Simulation summary

According to GLLB-SC, wurtzite ZnO (space group P63mc) has a calculated minimum direct energy gap of 2.253 eV. As measured, ZnO (P63mc) has a band gap of 3.4 eV (298 K).
At the HSE06@PBE level, the (110) surface of rock-salt BaO (space group Fm-3m) (11.9 Å film) shows a calculated minimum direct energy gap of 3.035 eV. In the lab, bulk BaO (NaCl type, Fm-3m) shows a smallest direct gap of 3.98 eV (single crystal, 2 K, direct gap at X point).
According to DFT (LDA), the (101̄0) surface of hexagonal Zn₂SSe (space group P6₃mc, no. 186) (6.7 Å film) has a calculated minimum direct energy gap of 1.696 eV.
According to DFT (r2SCAN), the (1 0 0) surface of orthorhombic Sn₂SiGe₃ (space group Imm2, no. 44) (4.2 Å film, hydrogen-capped) has a calculated minimum direct energy gap of 1.369 eV.